First-principles data

HfSiO4 (space group I41/amd), P on Si's site next to Ti on Hf's site, charge -2, C1 symmetry, atom: the defect's P, with 3 O and 1 Si as neighbours; r²SCAN; on-site force constant (stiffest axis, with all other atoms held) 53.4 eV/Å²; on-site force constant (middle axis, with all other atoms held) 48.4 eV/Å²; on-site force constant (softest axis, with all other atoms held) 37.3 eV/Å²
gallium(III) arsenide, Si_Ga–Mg_Ga, charge 0, Cs symmetry, atom: the defect's Mg, with 4 As as neighbours; r²SCAN; on-site force constant (stiffest axis, with all other atoms held) 8.08 eV/Å²; on-site force constant (middle axis, with all other atoms held) 7.82 eV/Å²; on-site force constant (softest axis, with all other atoms held) 7.18 eV/Å²